Calculated properties

r²SCAN+rVV10 predicts that the orthorhombic perovskite NdScO3(001)/tetragonal AlInP2(112) [zincblende (110)] interface, lattice match 4 has a work of separation of 1.71 J m-2, a minimum distance across the interface d_min of 1.78 Å and an interfacial dipole of -1.47 eV.